How well do first-principles methods describe V11Ge8 (Pnma)?

Band gap. Calculations give 0.00 eV with r²SCAN. Experiment gives 0 eV (metallic, no gap).

Density. Calculations give 7.06 g/cm³ with r²SCAN. In the lab it is 6.89 g/cm³ (orthorhombic) and 6.99 g/cm³ (orthorhombic, X-ray).